First-principles data

the first transition state in the aqueous cleavage of the Si-Ge bond of Si(GeH3)2(OH)-GeH3 (a cluster model of SiGe) by acid hydrolysis with H3O⁺, 3 further explicit waters, etchant at 1 mol/L, direct path with no adduct; at this point: Si-O forms, Si-Ge breaks and H transfer by ωB97M-V/SMD//B3LYP-D4 → WBI(Si–Ge_leaving) 0.17, intrinsic atomic orbital partial charge on the central silicon atom 1.04 e, net atomic charge of the leaving Ge from IAO population analysis -0.37 e, Si-O WBO (bond being formed) 0.66
first transition state in the aqueous cleavage of the Si-Ge bond of Si(OH)2-Ge on an edge of a ten-atom cage cut from silicon and capped with H, as on a (100) face, with Si elsewhere (a cluster model of SiGe) by OH⁻, 3 further explicit waters, etchant at 1 mol/L, associative path; at this point: Si-O forms by ωB97M-V/SMD//B3LYP-D4 → WBI(Si–Ge_leaving) 0.82, intrinsic atomic orbital partial charge on the central silicon atom 1.18 e, net atomic charge of the leaving Ge from IAO population analysis -0.18 e, Si-O WBO (bond being formed) 0.19
TS2 (aqueous Si–Ge cleavage by NH2O⁻, Si(OH)3-GeH3 cluster model of SiGe), 3 further explicit waters, etchant at 1 mol/L, associative path; at this point: Si-Ge breaks by ωB97M-V/SMD//B3LYP-D4 → WBI(Si–Ge_leaving) 0.34, intrinsic atomic orbital partial charge on the central silicon atom 1.80 e, net atomic charge of the leaving Ge from IAO population analysis -0.30 e
first TS of HF2⁻ cleaving the Si–Ge bond of SiH2(OH)–GeH3, a SiGe cluster, with NH4⁺ present, in aqueous solution, 3 further explicit waters, etchant at 1 mol/L, its parts already together, associative path; at this point: Si-F forms and 2 H transfers by ωB97M-V/SMD//B3LYP-D4 → WBI(Si–Ge_leaving) 0.95, intrinsic atomic orbital partial charge on the central silicon atom 0.90 e, net atomic charge of the leaving Ge from IAO population analysis 0.17 e, Si-F WBO (bond being formed) 0.14
the second transition state in the aqueous cleavage of the Si-Ge bond of Si(GeH3)(OH)2-GeH3 (a cluster model of SiGe) by F⁻, 2 further explicit waters, etchant at 1 mol/L, associative path; at this point: Si-Ge breaks by ωB97M-V/SMD//B3LYP-D4 → WBI(Si–Ge_leaving) 0.30, intrinsic atomic orbital partial charge on the central silicon atom 1.50 e, net atomic charge of the leaving Ge from IAO population analysis -0.32 e
the second transition state in the aqueous oxidation of the Si-Ge bond of SiH2(OH)-GeH3 (a cluster model of SiGe) by H2SO5, 3 further explicit waters, etchant at 1 mol/L, its parts already together, multistep oxidation; at this point: Si-O forms, Ge-O forms, Si-Ge breaks, O-O breaks and H transfer by ωB97M-V/SMD//B3LYP-D4 → WBI(Si–Ge_leaving) 0.72, intrinsic atomic orbital partial charge on the central silicon atom 0.96 e, net atomic charge of the leaving Ge from IAO population analysis 0.24 e, Si-O WBO (bond being formed) 0.06
transition state in the aqueous oxidation of the Si-Ge bond of SiH2(GeH3)-GeH3 (a cluster model of SiGe) by Br2, 3 further explicit waters, etchant at 1 mol/L, one-step oxidation; at this point: Si-O forms, Ge-Br forms, Si-Ge breaks, Br-Br breaks and H transfer by ωB97M-V/SMD//B3LYP-D4 → WBI(Si–Ge_leaving) 0.66, intrinsic atomic orbital partial charge on the central silicon atom 0.32 e, net atomic charge of the leaving Ge from IAO population analysis 0.33 e
first transition state for Si-Ge bond cleavage by F⁻ in the SiGe cluster model Si(GeH3)(SiH3)(OH)-GeH3 in water, 3 further explicit waters, etchant at 1 mol/L, associative path; at this point: Si-F forms by ωB97M-V/SMD//B3LYP-D4 (remark: the vibrations don't confirm a saddle) → WBI(Si–Ge_leaving) 0.91, intrinsic atomic orbital partial charge on the central silicon atom 0.78 e, net atomic charge of the leaving Ge from IAO population analysis 0.16 e, Si-F WBO (bond being formed) 0.24
the second transition state in the aqueous cleavage of the Si-Ge bond of Si(OH)3-GeH3 (a cluster model of SiGe) by water (helped by H3PO4), 3 further explicit waters, etchant at 1 mol/L, associative path; at this point: Si-Ge breaks and H transfer by ωB97M-V/SMD//B3LYP-D4 → WBI(Si–Ge_leaving) 0.37, intrinsic atomic orbital partial charge on the central silicon atom 1.80 e, net atomic charge of the leaving Ge from IAO population analysis -0.28 e
second transition state in the aqueous oxidation of the Si-Ge bond of SiH(GeH3)2-GeH3 (a cluster model of SiGe) by H2O2 with F⁻, 3 further explicit waters, etchant at 1 mol/L, its parts already together, multistep oxidation; at this point: Ge-O forms, Si-Ge breaks, O-O breaks and H transfer by ωB97M-V/SMD//B3LYP-D4 → WBI(Si–Ge_leaving) 0.70, intrinsic atomic orbital partial charge on the central silicon atom 0.53 e, net atomic charge of the leaving Ge from IAO population analysis 0.17 e